formula, symmetry, case, functional, work function [eV]
PtLa2, No. 62, (011)-oriented surface, DFT-r2SCAN, 2.58
C49 TiGe2, -, (111)-oriented surface, DFT-r2SCAN, 4.52